Calculations on Tb3ReO7 (Amm2) with r2SCAN and HSE06 yield a maximum longitudinal piezoelectric stress coefficient of 1.73 C/m², a max. longitudinal piezo coefficient d of 13.7 pC/N, a maximum shear piezoelectric coefficient d of 13.8 pC/N, a hydrostatic piezoelectric strain coefficient (magnitude) of 8.5 pC/N, a maximum longitudinal g coefficient of 69.2 mV m/N and a square of the maximum thickness-mode electromechanical coupling factor of 9.7 %.

Calculations on Ta3Ga2 (P4/mbm) with HSE06 + spin-orbit coupling yield an intrinsic thermopower at room temperature with a scattering rate proportional to the density of states of 7 μV/K, an intrinsic thermopower at 600 K with a scattering rate proportional to the density of states of 10 μV/K and an intrinsic thermopower at 900 K with a scattering rate proportional to the density of states of 10 μV/K.